DFT results

Task: estimate the DFT-PBEsol result for a neutral In-on-As antisite (next to 2 Al and 2 In) in Al3InSb2As2 (Pmm2) (32-atom cell).
Answer: average outward movement of the atoms coordinating the defect site 0.135 Å and largest host-atom relaxation distance 0.258 Å

Task: estimate the rev-vdW-DF2 result for Bi2MnSe2Te2 (R3m, rhombohedral).
Answer: net magnetic moment μ 0.71 Bohr magnetons per atom

Q: What does DFT-PBE give for TaSe2 (C2/m, monoclinic)?
A: The calculated band gap is 0.00 eV.
In experiments on TaSe2 (phase not stated), the band gap is 0 eV (a metal, no gap).

Q: What does DFT-r2SCAN give for the (0001) face of low quartz (SiO2) (9.2 Å thick film)?
A: The ionization potential (IP) is 8.74 eV.
In experiments on SiO2 (amorphous), the ionisation energy is 9.4 eV.